Simulation summary

Task: estimate the r2SCAN meta-GGA result for Ti4Co3Pd9 (P-3m1).
Answer: magnetization M 0.19 μ_B/atom

Q: What does r2SCAN meta-GGA give for MgTiNb2 (Pm) (remark: the magnetic order is undecided)?
A: The magnetization M is 0.04 μ_B/atom.

Q: What does HSE06 hybrid DFT give for Co2O(PO4) (C2/c)?
A: The magnetization M is 0.00 μ_B/atom.

Q: What does r2SCAN meta-GGA give for Ba4CoS5 (P21/c)?
A: The magnetization M is 0.00 μ_B/atom.

Task: estimate the r2SCAN+U result for Cr2Ti3SiO10 (C2).
Answer: magnetization M 0.00 μ_B/atom

Q: What does r2SCAN meta-GGA give for SrNbVO6 (C2/c)?
A: The magnetization M is 0.00 μ_B/atom.

Task: estimate the r2SCAN+U result for Na2FeAlMo2O10 (P3m1).
Answer: magnetization M 0.00 μ_B/atom

Task: estimate the r2SCAN+rVV10 result for Bi2SnO4 (P21/c).
Answer: magnetization M 0.00 μ_B/atom

Task: estimate the DFT (PBEsol) result for V12Fe5B2 (Cmmm) (remark: the magnetic order is undecided).
Answer: magnetization M 0.11 μ_B/atom

Task: estimate the r2SCAN meta-GGA result for Ca2TiSe4 (Pbca).
Answer: magnetization M 0.00 μ_B/atom

Q: What does r2SCAN+rVV10 give for Mo5P3 (P63/m)?
A: The magnetization M is 0.00 μ_B/atom.

Task: estimate the r2SCAN meta-GGA result for In2W2O5 (P21/c).
Answer: magnetization M 0.00 μ_B/atom

Q: What does r2SCAN meta-GGA give for La2VCo16 (R3m)?
A: The magnetization M is 1.28 μ_B/atom.

Task: estimate the r2SCAN meta-GGA result for AuGa3O6 (Pmc21).
Answer: magnetization M 0.00 μ_B/atom

Q: What does r2SCAN+rVV10 give for MgRu2Te5 (Pca21)?
A: The magnetization M is 0.00 μ_B/atom.

Q: What does r2SCAN meta-GGA give for Ni2Al3 (I4/mmm)?
A: The magnetization M is 0.00 μ_B/atom.

Task: estimate the r2SCAN meta-GGA result for CaSc2Ni (P4/nmm) (remark: the magnetic order is undecided).
Answer: magnetization M 0.26 μ_B/atom

Task: estimate the r2SCAN meta-GGA result for YInW2N6 (C2/c).
Answer: magnetization M 0.00 μ_B/atom

Q: What does r2SCAN meta-GGA give for CuBe2GaS4 (I-4)?
A: The magnetization M is 0.00 μ_B/atom.

Q: What does r2SCAN meta-GGA give for Ca3Nb4O12F2 (R-3m)?
A: The magnetization M is 0.00 μ_B/atom.

Q: What does r2SCAN meta-GGA give for Ba4La2HfTi5H6O12 (P-3m1)?
A: The magnetization M is 0.00 μ_B/atom.

Task: estimate the r2SCAN meta-GGA result for TiWSn2 (P3m1).
Answer: magnetization M 0.00 μ_B/atom

Task: estimate the r2SCAN+rVV10 result for Al2Sn3N4 (P3m1).
Answer: magnetization M 0.00 μ_B/atom

Task: estimate the r2SCAN+rVV10 result for GeSiSe4 (P2221).
Answer: magnetization M 0.00 μ_B/atom

Q: What does DFT (PBEsol) give for Co2PdS4 (R3m)?
A: The magnetization M is 0.00 μ_B/atom.

Task: estimate the r2SCAN+rVV10 result for CuSnSbS4 (Pnma).
Answer: magnetization M 0.00 μ_B/atom

Task: estimate the r2SCAN+rVV10 result for 2H-NbSe2 (P63/mmc) (remark: the magnetic order is undecided).
Answer: magnetization M 0.29 μ_B/atom

Q: What does r2SCAN meta-GGA give for BaVO3 (P63/mmc)?
A: The magnetization M is 0.10 μ_B/atom.

Q: What does r2SCAN meta-GGA give for Ba2Si(BF4)2F6 (P-1)?
A: The magnetization M is 0.00 μ_B/atom.

Q: What does HSE06+D3 give for Mn2VS4 (P-1)?
A: The magnetization M is 0.00 μ_B/atom.

Task: estimate the HSE06+D3 result for V2MoO7 (P21).
Answer: magnetization M 0.10 μ_B/atom

Task: estimate the r2SCAN meta-GGA result for K2SrTc2O5F2 (I4/mmm).
Answer: magnetization M 0.00 μ_B/atom